Calculated properties

Ca<sub>2</sub>Mg<sub>3</sub>Rh in R-3m / DFT-r2SCAN / ρ × λ (worst axis): 32.8 ×10⁻¹⁶ Ω m² / charge-current spin polarization P<sub>j</sub>: 76 %
ZnMn2Cl6 in C2/c / r2SCAN+U+rVV10 / spacing between the uppermost valence band and the next one of like spin: 0.00 eV